1. tetragonal CaMg$_{2}$Cu$_{2}$ (I4/mmm): GGA-PBEsol DOS near E$_{F}$ (about ±0.4 eV) 0.470 states/eV per atom
2. BaHBr2 (P2/m): GW (G₀W₀@HSE06) theoretical band-gap energy 7.2 eV